DFT results

We ran r²SCAN on a neutral Pd monovacancy (14-fold site) in LaPd8Cu4 in C2/m (cell size N_atoms = 26) and found that its D(E) averaged from about 0.4 eV below to about 0.4 eV above EF is 0.636 states/eV per atom. When Ti4SiC2S in P-6m2 is calculated with optB88-vdW, the D(E) averaged from about 0.4 eV below to about 0.4 eV above EF is 0.382 states/eV per atom. We ran r2SCAN+rVV10 on Ta substituting for Pt in B20 PtAl in P213 (1 in 32) and found that its D(E) averaged from about 0.4 eV below to about 0.4 eV above EF is 0.215 states/eV per atom. When Cl at the Te position (site 1 of 2) in Y8PtP3Te4 in R-3m (25% Cl substitution) is calculated with LAK, the D(E) averaged from about 0.4 eV below to about 0.4 eV above EF is 0.531 states/eV per atom. When Li substituting for Ga in Nb4GaC2P in P-6m2 (1 in 4) is calculated with HSE, the D(E) averaged from about 0.4 eV below to about 0.4 eV above EF is 0.284 states/eV per atom. When a neutral Mg monovacancy (site 2 of 3) in Mg9LaY2 in C2/m (cell size N_atoms = 36) is calculated with r²SCAN, the D(E) averaged from about 0.4 eV below to about 0.4 eV above EF is 0.839 states/eV per atom. When a neutral Ba monovacancy in BaFeNiP2 in C2 (cell size N_atoms = 30) is calculated with HSE, the D(E) averaged from about 0.4 eV below to about 0.4 eV above EF is 0.301 states/eV per atom, the total spin magnetic moment of the cell is 0.000 μ_B and the largest local spin magnetic moment μ_spin is 3.002 μ_B. We ran r²SCAN on TaSn3S8 in P2/m and found that its D(E) averaged from about 0.4 eV below to about 0.4 eV above EF is 0.168 states/eV per atom.